First-principles data

amorphous In-Ga-O with In:Ga = 1:5, O atom (bonded to 1 In and 2 Ga at 1.84 to 2.17 Å), defect-free, melt-quenched sample 3
functional: r2SCAN
remark: such values missed their lab check; a learned potential made the glass
C_Q (e²qQ/h) of ¹⁷O: 5.54 MHz
quadrupolar asymmetry parameter η_Q: 0.33

amorphous In-Ga-O with In:Ga = 1:2, O atom (bonded to 2 In and 1 Ga; 3.13 Å from the defect) at interstitial H (charge -1; as H on metal; nearest metals In at 1.9 Å, In at 2.0 Å, Ga at 3.2 Å, Ga at 3.2 Å and In at 3.5 Å)
functional: r2SCAN
remark: such values missed their lab check; a learned potential made the glass; usually not the lowest form at this charge; includes a lasting rearrangement of the glass
C_Q (e²qQ/h) of ¹⁷O: 5.67 MHz
quadrupolar asymmetry parameter η_Q: 0.49

amorphous In-Ga-Zn oxide (In:Ga:Zn = 2:3:1), O atom (bonded to 3 In and 1 Zn; 2.78 Å from the defect) at an O vacancy (charge +2; the missing O was bonded to 2 In, 1 Ga and 1 Zn; nearest metals In at 2.3 Å, In at 2.6 Å, Zn at 2.7 Å, Ga at 2.7 Å and In at 3.4 Å)
functional: HSE06 on r2SCAN geometries
remark: such values missed their lab check; a learned potential made the glass
C_Q (e²qQ/h) of ¹⁷O: -4.78 MHz